First-principles data

## Mo2SiSe2S4 in #14
HSE results
theoretical band gap: 1.74 eV

## MgBe3Te4 in #121
G0W0 with spin-orbit coupling results
theoretical band gap: 3.09 eV

## PtSn3Se4S4 in R-3m
HSE results
theoretical band gap: 0.78 eV

## AgMgGaSe3 in #8
HSE results
theoretical band gap: 1.30 eV

## Ca5Fe2N4 in P4/ncc
HSE results
theoretical band gap: 0.94 eV

## Ge2Si in #96
HSEsol results
theoretical band gap: 1.42 eV

## Al2CTe in #33
r²SCAN results
theoretical band gap: 1.90 eV

## (C2H6)(CH4)(HCl)2(PBrF2) in #1
DD-r2SCANH with spin-orbit coupling results
theoretical band gap: 8.75 eV

## AlAs in #136
HSE results
theoretical band gap: 2.07 eV
expt.: AlAs (cubic, F-43m): band gap 2.16 eV (indirect)

## BaY2ZnTe5 in #140
HSE results
theoretical band gap: 0.57 eV

## Ge9O3N10 in #11
HSE results
theoretical band gap: 3.75 eV

## Ta2VRe2 in #107
r²SCAN results
theoretical band gap: 0.00 eV

## ZnGa2TiN4 in #121
HSE results
theoretical band gap: 3.97 eV

## AlHf3S6 in #141
r2SCAN+rVV10 results
theoretical band gap: 0.00 eV

## RbFe3Te3 in #11
r²SCAN results
theoretical band gap: 0.00 eV

## CoSiSe in #14
r2SCAN+rVV10 results
theoretical band gap: 0.77 eV